DFT results

With vdW-DF-cx, we obtain for Ag2Cd in Immm (remark: doubtful: it includes the strain energy of another functional's geometry) a heat of formation of 0.0 eV atom⁻¹. Calculations on ZrNbN₂ in No. 187 with r2SCAN (remark: doubtful: it includes the strain energy of another functional's geometry) yield a heat of formation of -1.6 eV atom⁻¹. Calculations on Pt₄Bi₅P₃ in No. 146 with PBE yield a heat of formation of -0.3 eV atom⁻¹. With PBEsol, we obtain for HfTi2ZrO8 in P422 a heat of formation of -3.3 eV atom⁻¹. With PET-OMat-S (machine-learned potential), we obtain for PtNiGeSi in P21 a heat of formation of -0.3 eV atom⁻¹. With LDA, we obtain for ordered In₀.₅Ga₀.₅S in No. 186 (remark: doubtful: it includes the strain energy of another functional's geometry) a heat of formation of -0.7 eV atom⁻¹. Calculations on Cs₂SiF₆ in No. 225 with PBE (remark: doubtful: it includes the strain energy of another functional's geometry) yield a heat of formation of -3.2 eV atom⁻¹. Experimentally, it has a formation enthalpy of -2801 kJ/mol, or -3.226 eV/atom (298 K). Calculations on Cu3TaSe2S2 in Cmm2 with PBEsol yield a heat of formation of -0.6 eV atom⁻¹. Calculations on Co₂NiSi₆ in No. 71 with PBE yield a heat of formation of -0.5 eV atom⁻¹. Calculations on TaVN₂ in No. 187 with PBE yield a heat of formation of -1.1 eV atom⁻¹. With PBE, we obtain for MoSiC₂ in No. 160 a heat of formation of 0.3 eV atom⁻¹. With PBE, we obtain for ordered FeGe₀.₅Si₀.₅ in No. 4 a heat of formation of -0.3 eV atom⁻¹. With PET-MAD-S 1.6+D3(BJ) (machine-learned potential), we obtain for HfZr3Si4S4 in I4mm a heat of formation of -1.4 eV atom⁻¹. Calculations on Sr₃ZrSn₂O₉ in No. 65 with PW91 yield a heat of formation of -2.6 eV atom⁻¹. Calculations on Hg₂MgZn₃Se₆ in No. 1 with RPBE yield a heat of formation of -0.7 eV atom⁻¹. With PET-OMat-S (machine-learned potential), we obtain for Ti2PtAu in P4/mmm a heat of formation of -0.6 eV atom⁻¹. With PET-OMat-S (machine-learned potential), we obtain for SnSi₂CGe₂ in No. 44 a heat of formation of 0.2 eV atom⁻¹. With PBE, we obtain for Pb₆S₃Se₂Te in No. 12 (remark: doubtful: it includes the strain energy of another functional's geometry) a heat of formation of -0.5 eV atom⁻¹. Calculations on In₃Sb₃SeTe₂S₆ in No. 8 with PBE+D3(BJ) yield a heat of formation of -0.4 eV atom⁻¹. Calculations on akimotoite (MgSiO3) in R-3 with r2SCAN (remark: doubtful: it includes the strain energy of another functional's geometry) yield a heat of formation of -3.0 eV atom⁻¹. Measurements on it find a formation enthalpy of -1486.6 kJ/mol (ilmenite, 298.15 K). With LDA, we obtain for Na₂S₃ in No. 36 a heat of formation of -0.8 eV atom⁻¹. As measured, Na2S3 (phase not stated) has a formation enthalpy of -103.4 kcal/mol, or -0.8968 eV/atom (298 K). Calculations on MgCdZn4O6 in Cm with SevenNet-l3i5 (machine-learned potential) yield a heat of formation of -1.6 eV atom⁻¹. With r2SCAN+rVV10, we obtain for KAlF4 in I-4m2 a heat of formation of -3.5 eV atom⁻¹. With PBE, we obtain for SnSiC2 in P63mc a heat of formation of 0.4 eV atom⁻¹. Calculations on YInGeMoS8 in I-4m2 with PBEsol yield a heat of formation of -0.6 eV atom⁻¹. With MACE-MPA-0 (machine-learned potential), we obtain for CuGaSeTe in No. 9 a heat of formation of -0.4 eV atom⁻¹. Calculations on TiCoNiSi₆ in No. 107 with PBE (remark: doubtful: it includes the strain energy of another functional's geometry) yield a heat of formation of -0.4 eV atom⁻¹. Calculations on Ti₂CN in No. 166 with MACE-MPA-0 (machine-learned potential) yield a heat of formation of -1.4 eV atom⁻¹. Calculations on MgCdSn2Si4O12 in C2 with MACE-MPA-0 (machine-learned potential) yield a heat of formation of -2.4 eV atom⁻¹. Calculations on PdNi in No. 187 with PET-OMat-S (machine-learned potential) yield a heat of formation of 0.1 eV atom⁻¹. With PBE, we obtain for TaWMo2Ge4Si4 in Imm2 a heat of formation of -0.2 eV atom⁻¹. Calculations on Ba₂Ge in No. 62 with PBE yield a heat of formation of -0.5 eV atom⁻¹.